| crystal | symmetry | case | functional | remark | CBM effective mass [mₑ] | experiment |
|---|---|---|---|---|---|---|
| Hf2PtS3Se3 | Cm | two-dimensional crystal, N = 2 layers | rVV10 | doubtful | 1.07 | - |
| In4PAs2Sb | I-42m | - | HSE06 | - | 0.03 | - |
| Mg2La2N2SO | Pm | - | vdW-DF2 | - | 0.51 | - |
| BaPdO3 (barium palladium oxide) | P6_3mc | - | r²SCAN+rVV10 | - | 1.29 | - |
| Mg2CdHgSe4 (magnesium cadmium mercury selenide) | Cm | - | HSE06 | - | 0.12 | - |
| Cs2AgAuCl6 (cesium silver gold chloride) | I4/mmm | - | PBEsol | doubtful: two programs disagree under PBEsol | 0.21 | - |
| HfP2O6ClF | P3m1 | - | LDA | doubtful | 1.01 | - |
| MgCdHg2S4 (magnesium cadmium mercury sulfide) | I-42m | - | PBEsol | - | 0.10 | - |
| Mg2TiGeN4 | Pmn2_1 | - | MN15-L | - | 1.18 | - |
| HgGaTeI | P3m1 | two-dimensional crystal, N = 2 layers | mBEEF | - | 0.14 | - |
| Al3B5N5P3 | Cm | two-dimensional crystal, N = 2 layers | rVV10 | - | 0.68 | - |
| MgAgInSe3 (magnesium silver indium selenide) | Cm | - | r2SCAN | - | 0.13 | - |
| SnGe2SiS8 | P-4 | - | r2SCAN | - | 0.96 | - |
| GaAlSb2 (gallium aluminum antimonide) | I-42d | - | r2SCAN | - | 0.16 | - |
| Sn2ZnO3 (tin zinc oxide) | Pmn2_1 | two-dimensional crystal, N = 2 layers | r2SCAN | - | 0.57 | - |
| Cd4ZnSe2Te3 | Imm2 | - | PBEsol | - | 0.05 | - |
| WMoTe4 | Cmm2 | sheet, 3 layers | rVV10 | doubtful | 0.84 | - |
| KNa3Nb4O12 (potassium sodium niobium oxide) | Im-3m | - | mBJ | doubtful | 0.51 | - |
| Al5PAsSb3 | Imm2 | - | vdW-DF2 | - | 0.31 | - |
| SrZnOTe | Cmc21 | - | r2SCAN | - | 0.22 | - |
| 4H-AgI | P6_3mc | - | r²SCAN+D3(BJ) | - | 0.25 | AgI (phase not stated): electron mass 0.53 m_e (weighted average over directions) |
| BeCdSn2As4 (beryllium cadmium tin arsenide) | I-4 | - | r²SCAN+rVV10 | - | 0.05 | - |
| In5GaP4As2 | Cm | - | PBEsol | doubtful: the gap is so narrow that the bands may be inverted | 0.03 | - |
| Sr2GeAs2 | P2_1/c | - | r2SCAN | - | 0.45 | - |